Calculated properties

Within HSE06, an O vacancy near the interface of orthorhombic Hf0.5Zr0.5O2(100) on amorphous SiO2 (0.7 Å into the orthorhombic Hf0.5Zr0.5O2 from interface 1, total charge +1, reaction: H in the O vacancy → the vacancy + H on a nearby anion) (remark: one path at one site in one model; not checked against measurements) is found to have a ΔE‡ (forward) of 2.99 eV, a reverse reaction barrier of 0.41 eV and a ΔE = E_final − E_initial of 2.58 eV.

Within r2SCAN, oxygen vacancy (V_O) close to the interface between amorphous HfO2 and amorphous InGaZn4O7 (0.2 Å into the amorphous HfO2 from interface 1, total charge +1, reaction: H in the O vacancy → the vacancy + H on a nearby anion) (remark: one path at one site in one model; a lower spin state wasn't relaxed; not checked against measurements) is found to have a ΔE‡ (forward) of 2.06 eV.

Within r2SCAN, three-coordinated Si bonded to one Ge, one O and one Si near the interface of HfO2/SiO2 on Si0.75Ge0.25(001) biaxially strained to Si (0.6 Å into the Si0.75Ge0.25 from interface 1, the upper (001) face of Si0.75Ge0.25 against SiO2, total charge 0, reaction: Si-H → H in one of that atom's back bonds) (remark: one path at one site in one model; the same calculation in HSE06 missed its lab check) is found to have a ΔE‡ (forward) of 2.13 eV.

Within HISS, V_O near the a-SiO2/1L-MoS2 interface (2.5 Å into the amorphous SiO2 from interface 1, total charge 0, reaction: Si-Si + HF → Si-F + H-Si) (remark: one path at one site in one model; not checked against measurements) is found to have a ΔE‡ (forward) of 1.16 eV, a reverse reaction barrier of 4.01 eV and a ΔE = E_final − E_initial of -2.85 eV.